First-principles data

crystal; space group; case; theory; remark; surface formation energy [J m-2]
HfRhBi; P63mc; (10-13) surface; r2SCAN+rVV10; -; 0.8
intermetallic VW4Mo4; Fmmm, #69; (011) surface; r2SCAN; -; 3.4
Ca6Pb2ON; Fm-3m, #225; (111) surface; r2SCAN; -; 1.0
calcium molybdenum oxide Ca2MoO5; C2, #5; (001) surface; r2SCAN; -; 0.6
RbBePO4; Pna21; (100) surface; r2SCAN; -; 0.6
ordered Ta0.5Nb0.5Re; Fm-3m, #225; (331) surface; r2SCAN; -; 3.5
LaMg12; I4/mmm; (211) surface; r2SCAN; -; 0.9
CsRbIr2Ta2O12; Imm2, #44; (011) surface; r2SCAN; may be polar; 0.8
KPbSb; Pnma; (102) surface; r2SCAN; may be polar; 0.3
TlP; P212121; (101) surface; r2SCAN; -; 0.1
Be10O7N2; P3m1, #156; (11-21) surface; r2SCAN; may be polar; 2.0
Ba4GaAl5WO16; I-4m2, #119; (211) surface; r2SCAN; -; 1.1
scheelite strontium tungsten oxide; -; (101) surface; r2SCAN; -; 0.7
lead indium oxide PbIn8O8; Fm-3m, #225; (331) surface; PBEsol; -; 0.5
K2NaMoO3F3; R3, #146; (10-14) surface; r2SCAN+rVV10; -; 0.6
Zn3SiAs2Se2; P-4m2, #115; (001) surface; r2SCAN; -; 0.6